Calculated properties

Compound  Symmetry  System  Theory  Result
(SeOCl₂)(PO₂Cl₃)  P1  -  r2SCAN+rVV10  theoretical electronic band gap 3.25 eV
Li2MgCl4  Imma  -  DFT-PBE  density 2.06 g cm⁻³; energy relative to competing phases 8 meV per atom; E_coh 3.37 eV atom⁻¹
LiBaAgS2  I-4m2  -  hybrid DFT (HSE06)  theoretical min. direct gap 2.27 eV
BiAlIrO₆  P312  -  DFT (r2SCAN)  formation energy per atom -1.60 eV atom⁻¹
EuNi₅H₃  P6mm  -  DFT (r2SCAN)  atomic volume 10.4 Å³ per atom
SrCaMg₂Al₂  Imm2  -  DFT (r2SCAN)  formation energy per atom -0.19 eV atom⁻¹
Pa  I4/mmm  -  DFT (r2SCAN)  shear modulus 47 GPa; modulus of elasticity 121 GPa
MgMnS2  Pbcn  element: Mn  r2SCAN+U+V (U and V by linear response)  maximum local magnetic moment (r2SCAN+U+V) 4.51 μ_B